Computed values

Compound, Case, Functional, Remark, Result
beta-Si3N4, "oxygen substituting for nitrogen, charge -2, spin 1/2, on the N site with 3 Si at a mean 1.74 Å, about C1 symmetry, nucleus: N with 3 Si at 1.73 to 1.78 Å, 1.78 Å from the atom with the most spin", r²SCAN on HSE06 geometries, this charge is never the stable one; in a test radical the isotropic part was over 25% off the all-electron value, ¹⁴N isotropic hyperfine coupling constant 44.0 MHz; ¹⁴N dipolar HFCC A_dip (A∥ = A_iso + 2A_dip) 2.07 MHz
GaN, "fluorine substituting for nitrogen, charge +1, spin 1/2, about Cs symmetry, nucleus: N with 4 Ga at 1.94 to 1.95 Å, 1.95 Å from the atom with the most spin, mean of 2 alike", HSE06, this charge is never the stable one, ¹⁴N isotropic hyperfine coupling constant 23.8 MHz; ¹⁴N dipolar HFCC A_dip (A∥ = A_iso + 2A_dip) 2.62 MHz; e²Qq/h (¹⁴N) -0.12 MHz; ηQ 0.61; net unpaired spin inside the atomic Voronoi polyhedron 0.058 electrons; site-projected net spin of s character (PAW sphere) 0.008 electrons